α-cristobalite SiO2(101) with 2.4 OSiMe3 and 2.4 OH per nm², O atom (in a molecule with no bond to the surface; bonded to C; accepting an H bond from O) of intact adsorbed EtCOOH, coverage 0.61 per nm² by PBEsol ΔSCF on r²SCAN+rVV10 geometries (remark: its lab check passed, but had no case like this; one of several forms of this termination; at best metastable, as a reacted form is lower) -> O 1s binding energy (referenced to the vacuum level of the adsorbate-free surface, calibrated to one measured line) 537.03 eV, EB(O 1s) − EB(substrate O 1s) -0.19 eV